Crystal	Space group	Case	Theory	Remark	Average electron effective mass [m_0]
ordered W$_{0.25}$Mo$_{0.75}$S$_{0.75}$Te$_{1.25}$	Pm	under an applied pressure of 1 GPa	GLLB-SC	doubtful	0.59